compound	system	theory	remark	result
4H-SiC	vanadium substitutional on Si paired with an As substitutional on Si, 4H polytype, charge +1, spin 1/2, on the hexagonal site of Si and the quasi-cubic site of Si, about Cs symmetry, nucleus: C with 2 Si at 1.90 Å, 1 As at 1.91 Å and 1 V at 2.02 Å, 2.02 Å from the atom with the most spin	PBEsol on HSE06 geometries	-	¹³C isotropic hyperfine parameter a_iso -15.6 MHz; ¹³C anisotropic hyperfine parameter b (A∥ = a + 2b) 1.05 MHz; Voronoi atomic spin population ρ 0.005 electrons
cubic diamond (C)	Si_C–N_C, charge 0, spin 1/2, about Cs symmetry, nucleus: C with 4 C at 1.49 to 1.55 Å, 1.49 Å from the atom with the most spin	r2SCAN on HSE06 geometries	in a test radical the isotropic part was over 25% off the all-electron value	¹³C isotropic hyperfine parameter a_iso -18.0 MHz; ¹³C anisotropic hyperfine parameter b (A∥ = a + 2b) 0.80 MHz